[hybrid DFT (HSE06)] monoclinic W4SiSe7 (space group #8), two solute atoms far from each other (remark: doubtful: the moment doesn't fit the electron count, so bands are partly filled on this k-mesh): theoretical gap between the highest occupied and lowest unoccupied levels = 0.000 eV, net spin magnetisation per cell = 2.498 μB, largest local magnetic moment (spin contribution) = 0.251 μB
[HSEsol] MgZn3Sn2O8 (space group C2/m), neutral Zn vacancy (6-fold site), 28-atom cell: theoretical widest DOS gap near the Fermi level E_F = 2.096 eV, net spin magnetisation per cell = 2 μB, largest local magnetic moment (spin contribution) = 0.307 μB